First-principles data

According to HISS, N_O + H near the interface of amorphous HfO2 on amorphous In3GaZn2O8 (d_int = 6.4 Å (in a-In3GaZn2O8, from interface #1)) (remark: one site in one model; a metastable level in HSE06; the passivant doesn't stay bonded at the defect; the same calculation in HSE06 missed its lab check) has a transition level above valence band of amorphous In3GaZn2O8 (+1/0) of 1.56 eV. According to TASK, V_O defect in the interface region of a-Al2O3 on a-In3GaZn2O8 (site with 1 Ga, 1 In and 1 Zn neighbors in amorphous In3GaZn2O8, 2.8 Å away from interface 2) (remark: one site in one model; the glass itself may hold the carrier; includes a wider rearrangement of the stack; not converged with the cell's size; a lower structure may be missing; the same calculation in HSE06 missed its lab check) has a transition level above valence band of amorphous In3GaZn2O8 (+2/0) of 1.90 eV.